Formula	Space group	Case	Theory	Remark	ΔH$_{f}$ [eV per atom]
Ti$_{6}$AlGa$_{2}$N$_{3}$	No. 12	C2/m ordering, 33% unlike pairs	HSE06	doubtful: it includes the strain energy of another functional's geometry	-1.23